DFT results

BaMgCu2 in R-3m, (11-20) surface, 4.5 Å film by SevenNet-l3i5 (machine-learned potential) -> E_surf 0.51 J m⁻²
Pt10InGa5 in P2/m by DFT (LDA) (remark: doubtful: it includes the strain energy of another functional's geometry) -> energy of mixing ΔE_mix (reference states: Pt₅Ga₃ and Pt₅In₃, both in space group Pbam) 18.57 meV atom⁻¹
K2HSBr in P21/m, (010) surface, 12.0 Å film by DFT (r2SCAN) -> E_surf 0.25 J m⁻²
La-Ag-In-Ga compound LaAgInGa in F4̄3m, cubic, Cd-on-In substitution, with 12.5% cadmium by DFT (r2SCAN) -> a 7.183 Å, average distance from the dopant site to its 8 nearest neighbors 3.081 Å, per-atom volume change ΔV/V0 -0.196 %
manganese phosphide Mn₃P in I4̄, tetragonal, (110) facet, film thickness 12.4 Å by DFT (PBEsol) (remark: doubtful) -> D(E) averaged from about 0.2 eV below to about 0.2 eV above EF 1.020 states/eV per atom, spin polarization near the Fermi level 2.99 %, highest spin moment of any atom 1.755 Bohr magnetons
WIr8 in I4/mmm by hybrid DFT (HSE06) -> theoretical energy gap 0.00 eV
Pb2CdSeTe2 in Imm2, (010) surface, 9.3 Å film by DFT (PBEsol) -> IP 4.43 eV
gold tin arsenide AuSnAs, (11-20) film, ~8 Å thick, indexed on the ordered crystal's axes by hybrid DFT (HSE06) -> theoretical energy gap 0.00 eV
hexagonal Gd₂O₂S(112̄0) slab, film thickness 7.6 Å by GAM -> net spin moment 2.80 μ_B/atom
silver manganese bromide AgMnBr₃ in C2/m, monoclinic by HISS -> theoretical energy gap 3.89 eV
magnesium cadmium zinc sulfide Mg₃CdZn₂S₆ in Cm, monoclinic, Bi-on-Mg substitution (site 1 of 3), substitution level 1/9 by hybrid DFT (HSE06) (remark: doubtful: it includes the strain energy of another functional's geometry) -> substitution energy E_sub 4.33 eV
Ta-Pd compound TaPd₇ in C2/m, monoclinic, Ag-on-Pd substitution (next to 8 Pd and 4 Ta), substitution level 1/28 by DFT (r2SCAN) -> a 5.615 Å, lattice constant b 5.614 Å, c-axis lattice parameter 8.194 Å, average distance from the dopant site to its 12 nearest neighbors 2.766 Å, per-atom volume change ΔV/V0 0.499 %
L12 CrPt₃(311) slab in Pm3̄m, cubic, film thickness 4.7 Å by vdW-DF-cx -> D(E) averaged from about 0.2 eV below to about 0.2 eV above EF 1.167 states/eV per atom, spin polarization near the Fermi level 46.74 %, highest spin moment of any atom 2.809 Bohr magnetons
Mn-Au-Zn compound MnAuZn₆ in P4/mmm, tetragonal, Ag-on-Zn substitution (next to 4 Mn and 8 Zn), with 16.7% silver by WC -> D(E) averaged from about 0.4 eV below to about 0.4 eV above EF 0.369 states/eV per atom, spin polarization near the Fermi level -26.62 %, total spin magnetic moment of the cell 3.239 Bohr magnetons, highest spin moment of any atom 3.248 Bohr magnetons
hafnium zirconium nitride HfZr₇N₄ in P3m1, trigonal by PET-OMAD-S (machine-learned potential) -> formation enthalpy -1.38 eV per atom
Ni-Cu-Al compound Ni₂CuAl in R3̄m, rhombohedral, Si-on-Al substitution, with 25% silicon by DFT (PBEsol) -> D(E) averaged from about 0.4 eV below to about 0.4 eV above EF 1.024 states/eV per atom
Ti-Pt compound TiPt₅ in Cmmm, orthorhombic by DFT (PBEsol) -> cell volume per atom 14.9 Å³ per atom
Sc₄As₃Te in P6₃/mmc, hexagonal by optPBE-vdW -> D(E) averaged from about 0.4 eV below to about 0.4 eV above EF 0.336 states/eV per atom
PbHgSeS in Pm, monoclinic by hybrid DFT (HSE06) -> energy of mixing ΔE_mix (reference states: PbHgS₂ and PbHgSe₂, both in space group P3m1) 4.602 meV atom⁻¹
Ti₃Hf₂C₂N₃ in R3̄m, rhombohedral, neutral C vacancy defect, 40-site supercell by DFT (r2SCAN) -> average outward relaxation of the first-neighbor shell around the defect 0.073 Å, largest atomic shift in the host crystal 0.105 Å
magnesium cadmium indium oxide MgCdIn₄O₈ in C2/m, monoclinic, neutral In vacancy defect (4-fold site), 28-site supercell by vdW-DF-cx -> total spin magnetic moment of the cell 3.001 Bohr magnetons, highest spin moment of any atom 0.588 Bohr magnetons
vanadium cobalt silicide VCoSi in R3̄m, rhombohedral by DFT (r2SCAN) -> formation enthalpy -0.16 eV per atom
Nb-Au compound NbAu₂ in P6/mmm, hexagonal, (112̄0) facet, film thickness 4.6 Å by DFT (r2SCAN) -> vacuum work function 4.99 eV
nickel indium nitride Ni₆In₂N in Fm3̄m, cubic, (111) facet, film thickness 8.7 Å by N12 (remark: doubtful: it includes the strain energy of another functional's geometry) -> E_surf 1.42 J m⁻²
CuF3, Br substituting for F in a sheet, 1 in 24 by hybrid DFT (HSE06) -> theoretical largest energy gap near the Fermi level 2.017 eV
Hf₂SnSSe₅ in Cm, monoclinic, sheet, number of layers: 2 by DFT (LDA) -> EA 5.92 eV
Li₂AcBS₄(100) slab in I4̄2m, tetragonal, film thickness 12.6 Å by hybrid DFT (HSE06) -> theoretical energy gap 2.93 eV
M-type GdTaO4 in C2/c, (110) surface, 9.6 Å film by N12 -> highest spin moment of any atom 6.751 Bohr magnetons
strontium copper oxide SrCuO₄ in P1̄, triclinic, (001) facet, film thickness 12.2 Å by DFT (r2SCAN) -> E_surf 0.66 J m⁻²
rhodium silicide Rh₅Si₃ in Pbam, orthorhombic, (010) facet, film thickness 15.2 Å by DFT (LDA) (remark: doubtful: it includes the strain energy of another functional's geometry) -> E_surf 2.61 J m⁻²
BaIn2S2Se2 in Cccm, N substituting for S, 1 in 8 by SCAN+rVV10 -> total spin magnetic moment of the cell 1 Bohr magnetons, highest spin moment of any atom 0.601 Bohr magnetons
Fe-Pt-Pd-Ni compound Fe₆Pt₃PdNi₂ in P4/mmm, tetragonal by hybrid DFT (HSE06) -> D(E) averaged from about 0.4 eV below to about 0.4 eV above EF 0.458 states/eV per atom, spin polarization near the Fermi level -54.07 %, highest spin moment of any atom 3.391 Bohr magnetons